Calculations on gaseous Cu(MeCp)2⁻ (singlet, anion of: bis(methylcyclopentadienyl)copper) with ωB97X-D3(BJ) yield a Hirshfeld charge q(Cu) of 0.40 e, a least positive Hirshfeld charge on one methylcyclopentadienyl ligand of -0.71 e and a most positive Hirshfeld charge on one methylcyclopentadienyl ligand of -0.70 e.